Computed values

GeTi2 in P6_3/mmc was studied in DFT-r2SCAN, where its d(log moment)/d(log volume) equals 4.81 and its bulk modulus under hydrostatic loading equals 137 GPa.